{"compound": "ZrS₂I₂", "system": "Te_S center (site 2 of 2) in a sheet, sublattice concentration 1/12", "method": "PET-OMat-S (machine-learned potential)", "substitution energy [eV]": 0.70}
{"compound": "Pb10Mg2Te3Se6S3", "space_group": "I4/mmm", "method": "DFT-HSE06", "computed band gap [eV]": 0.58}